Calculations on the reaction O-H* + O-Si(nPr)(OMe)2* → (O)2Si(nPr)(OMe)* + MeOH (later ligand exchange; following O-H* + Si(nPr)(OMe)3 → O-Si(nPr)(OMe)2* + MeOH; the grafted Si is bonded to one O of the surface) on amorphous SiO₂ surface with an OH density of 4.1 nm⁻² (1.45 nm² cell) with r²SCAN+rVV10 (remark: one patch of a glass that a learned potential made; the saddle covers only part of the step) yield a Bader charge of the reacting Si atom at the transition state of 3.22 e.